Computed values

reaction Rh(C2H4)2(Cp)* → Rh(C2H4)(Cp)* + C2H4* on Rh(111) precovered with 1.3 (Cp) per nm², periodic surface cell of 1.57 square nanometres by optB88-vdW//rev-vdW-DF2 (remark: the same calculation in rev-vdW-DF2 missed its lab check on clean surfaces' barriers) → E_a from the adsorbed reactant 0.94 eV, transition-state destabilization relative to the clean surface, both energies referenced to the gas (positive = less stable) -0.28 eV